{"compound": "HfNb3", "space_group": "Immm", "system": "(112) surface", "method": "r²SCAN", "work function Φ [eV]": 4.45}
{"compound": "ScWSi", "space_group": "Pnma, no. 62", "method": "r²SCAN+rVV10", "crystal elongation from the Wulff construction": 1.03, "ECS flatness": 1.12, "Wulff area fraction of the main facet family [%]": 30, "average surface energy of the equilibrium crystal shape [J/m2]": 2.465, "ΔEf (5 nm particle) [eV/atom]": -0.252, "Wulff shape sphericity Ψ": 0.95}
{"compound": "CaGa₂Sb₂O₇", "space_group": "R32, no. 155", "method": "r²SCAN", "volume [Å^3/atom]": 15.9}
{"compound": "CaScSb", "space_group": "I4/mmm, no. 139", "method": "r²SCAN+rVV10", "formation enthalpy [eV/atom]": -1.01}
{"compound": "Ba3RuO6", "space_group": "P21/c", "method": "r²SCAN", "net magnetization [Bohr magnetons per atom]": 0.00}
{"compound": "La₇Mo₇O₃₀", "space_group": "R3̄, no. 148", "method": "r²SCAN+U", "bulk modulus B [GPa]": 115}
{"compound": "Mn₅B₆", "space_group": "Cmmm, no. 65", "method": "PBEsol", "average surface energy of the equilibrium crystal shape [J/m2]": 2.719, "ECS flatness": 1.05, "crystal elongation from the Wulff construction": 1.12, "ΔEf (5 nm particle) [eV/atom]": -0.278}
{"compound": "Bi₇NbSb₂₄S₄₈", "space_group": "Cm, no. 8", "method": "HSE06", "calculated bandgap [eV]": 0.00}
{"compound": "Bi₆TeO₁₂", "space_group": "R3̄, no. 148", "method": "r²SCAN+rVV10", "crystal elongation from the Wulff construction": 1.85, "ECS flatness": 1, "Wulff area fraction of the main facet family [%]": 66, "average surface energy of the equilibrium crystal shape [J/m2]": 0.53, "ΔEf (5 nm particle) [eV/atom]": -1.271, "Wulff shape sphericity Ψ": 0.868}
{"compound": "Be₁₅CoO₁₆", "space_group": "Cm, no. 8", "system": "(041) face", "method": "r²SCAN", "remark": "may be polar", "surface formation energy [J/m2]": 1.43}
{"compound": "Cu₁₅Al₄Ge", "space_group": "P4/mmm, no. 123", "method": "r²SCAN", "bulk modulus B [GPa]": 150}
{"compound": "La₃Cu₄Ge₄", "space_group": "Immm, no. 71", "method": "r²SCAN", "net magnetization [Bohr magnetons per atom]": 0.00}
{"compound": "perovskite SmRhO₃", "method": "HSE06", "remark": "4f levels left out", "calculated bandgap [eV]": 2.40}
{"compound": "Al₇W₈MoO₃₂", "space_group": "Cm, no. 8", "method": "r²SCAN+U", "net magnetization [Bohr magnetons per atom]": 0.00}
{"compound": "K2Zr(BO3)2", "space_group": "R-3m", "system": "neutral O vacancy", "method": "r²SCAN", "net magnetic moment of the vacancy supercell relative to the pristine supercell [Bohr magnetons]": 0.00}
{"compound": "Lu2Fe3Al", "space_group": "R-3m", "system": "(10-11) surface", "method": "r²SCAN", "work function Φ [eV]": 3.03}
{"compound": "Mg₂CdZnS₄", "space_group": "Pmn2₁, no. 31", "method": "r²SCAN+rVV10", "formation enthalpy [eV/atom]": -1.26}
{"compound": "A15 V3Ge", "space_group": "Pm-3n", "method": "PBEsol", "net magnetization [Bohr magnetons per atom]": 0.00}
{"compound": "Y3C", "space_group": "P-3m1", "system": "(0001) surface", "method": "r²SCAN+D4", "surface formation energy [J/m2]": 0.95}
{"compound": "Au3AsS4", "space_group": "Pmn21", "method": "HSE06", "net magnetization [Bohr magnetons per atom]": 0.00}
{"compound": "Ca8In3", "space_group": "P-1", "method": "r²SCAN", "crystallographic density Dx [g/cm^3]": 3.01, "energy relative to competing phases [meV atom⁻¹]": -10, "cohesive energy of the solid [eV/atom]": 2.59, "N(EF) [per eV per atom]": 0.32}
{"compound": "Dy2CoSi2", "space_group": "C2/m", "method": "r²SCAN", "elastic shear modulus [GPa]": 70, "modulus of elasticity [GPa]": 170}
{"compound": "Hf₃Ni₂Si₃", "space_group": "Cmcm, no. 63", "system": "(131) face, spin polarisation off", "method": "r²SCAN", "work function Φ [eV]": 4.36}
{"compound": "Sr₃Pd₂Cu", "space_group": "Pnma, no. 62", "system": "(101) face", "method": "RPBE", "E_ads(N) from RPBE [eV]": 0.35}